1. Bi$_{8}$Ni$_{3}$Y$_{4}$ (space group P-42m): r2SCAN+rVV10 volume 25.1 Å³ per atom
2. Ti5CuBi3 (space group P63/mcm): r2SCAN+rVV10 volume 18.5 Å³ per atom
3. InAgPu (space group P-6m2): r2SCAN meta-GGA volume 23.2 Å³ per atom
4. W$_{2}$HoLiO$_{8}$ (space group C2/c): r2SCAN meta-GGA volume 11.6 Å³ per atom
5. Ho$_{4}$Ge$_{3}$Si (space group Pmm2): r2SCAN meta-GGA volume 21.9 Å³ per atom
6. Mo$_{20}$B$_{11}$Cl (space group P422), spin polarisation off: r2SCAN meta-GGA volume 11.9 Å³ per atom
7. Fe17Ti11O42 (space group P1): r2SCAN+U volume 10.5 Å³ per atom
8. CoPt2 (space group I41/amd): r2SCAN meta-GGA volume 14.2 Å³ per atom